Calculated properties

monoclinic tritin tetroxide (Sn3O4) in P21/c, arsenic-on-oxygen substitution (site 1 of 2), 1 in 16
functional: rVV10
remark: doubtful: the moment doesn't fit the electron count, so bands are partly filled on this k-mesh
net spin moment of the cell: 0.881 μB
largest spin moment on one atom: 0.269 μB

cubic MgNbRuAl in F-43m, neutral ruthenium on the aluminum site, 32-atom cell
functional: TASK
net spin moment of the cell: 5.006 μB
largest spin moment on one atom: 2.092 μB

stibnite antimony trisulfide, silicon-on-antimony substitution (3-fold site), 1 in 16
functional: rVV10
net spin moment of the cell: 1 μB
largest spin moment on one atom: 0.231 μB

MgBeSe2 in I-42d, Sb substituting for Se, 1 in 16
functional: mBJ
net spin moment of the cell: 1 μB
largest spin moment on one atom: 0.303 μB

D019 trinickel aluminide, neutral aluminum on the nickel site, 24-atom cell
functional: DFT-LDA
remark: doubtful
net spin moment of the cell: 0.001 μB

anticotunnite lithium oxide, arsenic-on-oxygen substitution, 1 in 16
functional: BEEF-vdW
net spin moment of the cell: 0.999 μB
largest spin moment on one atom: 0.323 μB

fergusonite lanthanum niobate, lead-on-niobium substitution, 1 in 4
functional: DFT (r2SCAN)
net spin moment of the cell: 1 μB
largest spin moment on one atom: 0.124 μB

rhombohedral lanthanum aluminate, tungsten-on-lanthanum substitution, 1 in 8
functional: mBEEF
net spin moment of the cell: 3 μB
largest spin moment on one atom: 2.274 μB

tetragonal KNa2NiO2 in I4/mmm, iron-on-nickel substitution, 1 in 5
functional: hybrid DFT (HSE06)
net spin moment of the cell: 7 μB
largest spin moment on one atom: 2.716 μB

triclinic GaAl2N2P in P1, neutral aluminum vacancy defect (site 2 of 4), 24-atom cell
functional: r2SCAN+rVV10
remark: doubtful
net spin moment of the cell: 0.500 μB
largest spin moment on one atom: 0.229 μB

tetragonal bismuth oxyselenide (Bi2O2Se) in I4/mmm, ruthenium-on-bismuth substitution, 10% Ru
functional: DFT (PBEsol)
net spin moment of the cell: 1 μB
largest spin moment on one atom: 0.656 μB

orthorhombic osmium disilicide (OsSi2) in Cmce, manganese-on-osmium substitution (site 2 of 2), 1 in 8
functional: r2SCAN+rVV10
net spin moment of the cell: 1 μB
largest spin moment on one atom: 1.365 μB

chalcopyrite-type CuPN2, tin-on-phosphorus substitution, 1 in 10
functional: r2SCAN+D3(BJ)-ATM
net spin moment of the cell: 1 μB
largest spin moment on one atom: 0.107 μB

Ca2CoTeO6 in P21/c, In substituting for Ca, 1 in 8
functional: optPBE-vdW
net spin moment of the cell: 11 μB
largest spin moment on one atom: 2.440 μB

orthorhombic In2GaP3 in Pmn21, neutral gallium on the phosphorus site (next to 4 In), 24-atom cell
functional: DFT (r2SCAN)
remark: doubtful
net spin moment of the cell: 0.111 μB
largest spin moment on one atom: 0.016 μB

NaMn3O6 in C2/m, F substituting for O (site 1 of 2), 1 in 18
functional: DFT (PBEsol)
net spin moment of the cell: 25 μB
largest spin moment on one atom: 3.187 μB

monoclinic W2Mo2S5Se3 in Cm, indium-on-molybdenum substitution (next to 3 S and 3 Se), 1 in 4
functional: B3LYP
net spin moment of the cell: 1 μB
largest spin moment on one atom: 0.158 μB

monoclinic HCrO2 in Pc, nickel-on-chromium substitution, 1 in 12
functional: DFT-LDA
remark: doubtful: the moment doesn't fit the electron count, so bands are partly filled on this k-mesh
net spin moment of the cell: 1.327 μB
largest spin moment on one atom: 2.659 μB

Ca4Bi6O13 in Pm, Na substituting for Ca, 1 in 8
functional: DFT (PBEsol)
remark: doubtful: the moment doesn't fit the electron count, so bands are partly filled on this k-mesh
net spin moment of the cell: 0.729 μB
largest spin moment on one atom: 0.080 μB

orthorhombic C3N in Cmmm, neutral nitrogen vacancy defect, 32-atom cell
functional: HLE16
net spin moment of the cell: 2.999 μB

rhombohedral Ba2LaTaO6 in R-3, lead-on-tantalum substitution, 1 in 4
functional: DFT (r2SCAN)
net spin moment of the cell: 1 μB
largest spin moment on one atom: 0.146 μB

orthorhombic magnesium orthosilicate (Mg2SiO4) in Cmc21, rhodium-on-silicon substitution, 1 in 6
functional: DFT (PBEsol)
net spin moment of the cell: 1 μB
largest spin moment on one atom: 0.462 μB

rhombohedral MgVF6 in R-3, sulfur-on-fluorine substitution, 1 in 24
functional: hybrid DFT (HSE06)
net spin moment of the cell: 3 μB
largest spin moment on one atom: 0.837 μB

rhombohedral BaCoS2O8 in R-3, neutral cobalt vacancy defect, 48-atom cell
functional: DFT (PBEsol)
net spin moment of the cell: 11 μB
largest spin moment on one atom: 2.837 μB